1. complexation of aqueous [WO2F2(H2O)2] by HF to form [WOF3(OH)(H2O)] with loss of H2O: ωB97M-V/SMD//B3LYP-D4 with no outer waters (remark: not checked against measurements, and ωB97M-V/SMD's mean absolute error on binding constants is 8.1 log units) log10 equilibrium constant (25 °C) 3.5, standard Gibbs energy of reaction (ΔrG°) at 25 °C -20.1 kJ/mol
2. gaseous Bi(NMe2)2, name: bis(dimethylamido)bismuth: binary-encounter-Bethe (BEB) theory on Hartree-Fock orbitals with an ωB97M-V threshold (remark: not checked against measurements) electron-impact total ionization cross section (TICS) at 50 eV 19.5 Å², electron-impact total ionization cross section (TICS) at 70 eV 20.4 Å², electron-impact total ionization cross section (TICS) at 100 eV 19.6 Å², electron-impact total ionization cross section (TICS) at 200 eV 15.3 Å², electron-impact total ionization cross section (TICS) at 500 eV 8.87 Å², electron-impact total ionization cross section (TICS) at 1000 eV 5.34 Å²
3. bare C54-TiSi2(001), reaction BuSH → SBu* + H* (by S-H scission; BuSH = butanethiol), 1.57 nm² cell, gas at 10 Pa: transition-state theory on rev-vdW-DF2//r2SCAN+rVV10 (remark: this method missed its lab check on sticking probabilities; assumes that the H is carried off; the slab has a lower form) log10 of the net rate per site in s⁻¹ at 150 °C, ignoring competing reactions 4.4, log10 of the net rate per site in s⁻¹ at 250 °C, ignoring competing reactions 4.4, log10 of the net rate per site in s⁻¹ at 350 °C, ignoring competing reactions 4.3, log10 of the net rate per site in s⁻¹ at 450 °C, ignoring competing reactions 4.3
4. product complex of the gas-phase protolysis ScCp3 + HI → ScCp2I + CpH, 2S+1 = 1: ωB97X-D3(BJ) entropy relative to the separated reactants at 298 K and 1 bar -125.0 J/(mol K), overall charge on the first reactant's atoms by Hirshfeld (stockholder) partitioning 0.24 e
5. an extra H atom in amorphous TaN, in one cell, at the most stable site, with nearby atoms Ta 1.90, Ta 1.94, Ta 1.98 Å away: r²SCAN (remark: a learned potential made the glass) net Bader charge of the hydrogen atom -0.59 e, estimated partial volume per H atom 2.0 Å³, Δr_max over all host atoms (found for Ta) 0.21 Å
6. free-standing (110) slab of polar orthorhombic (Pca21) ZrO2 with 8 cation layers, unpassivated film, lattice optimized in the film plane, pre-relaxation areas, c is the polar axis: PBEsol on r2SCAN+rVV10 geometries (remark: not checked against measurements) γ_surf (mean of both faces) 1.51 J/m2, E_rel (reference: bulk monoclinic P21/c) 491.5 meV per cation, bulk energy difference ΔE, parent phase minus monoclinic (P21/c) phase 52.3 meV per cation, vacuum-level difference ΔE_vac between the two sides (absolute value) 0.00 eV
7. a-InGaZnO (In:Ga:Zn = 5:1:3), O atom (bonded to 1 In, 1 Ga and 2 Zn; 2.81 Å from the defect) at an O vacancy holding one H (charge -1; as H on metal; the missing O was bonded to 2 In, 1 Ga and 1 Zn; nearest metals In at 1.8 Å, In at 1.9 Å, In at 2.7 Å, In at 3.3 Å and Ga at 3.6 Å): HSE06 on r2SCAN geometries (remark: such values missed their lab check; a learned potential made the glass; it may ionize in a larger cell; metals trap two of the electrons, and in HSE06 such forms are almost never as stable as charge +1; the sign means little, as η is near 1) C_Q(¹⁷O) -2.42 MHz
8. Cu (Fm-3m), B-O pair (interstitial B and interstitial O), 108-site supercell, 4.26 Å apart, sharing no host neighbours, B beside 6 Cu, O beside 6 Cu: r²SCAN excess relaxation volume of the pair over the two separated defects combined -0.4 Å³, maximum host-atom displacement 0.23 Å, B Bader charge -0.24 e, d_min(B-Cu) 1.93 Å, O Bader charge -1.14 e, d_min(O-Cu) 1.97 Å